First-principles data

OH-terminated amorphous SiO2 (4.1 OH nm⁻²), band of the bend of CH bonded to two C (the 3rd highest in wavenumber of 6 such; 2 modes per cell) at the reacting site after the step O-H* + SiPh(OMe)3 → O-SiPh(OMe)2* + MeOH, supercell cross-section 1.5 nm²; PBEsol (remark: not checked against measurements; one small patch, and a learned potential made the glass; the product may have lower forms; rough, from few k-points); sum of the two in-plane components of the infrared intensity per cell 66 km/mol